{"compound": "Pt₃AgSn₄ intermetallic", "space_group": "Cmce, No. 64", "system": "(110)-oriented surface", "method": "DFT-r2SCAN", "work function [eV]": 4.43}
{"compound": "CsSn₇Se₈S₆", "space_group": "R-3, No. 148", "method": "r2SCAN+rVV10", "bulk modulus [GPa]": 27}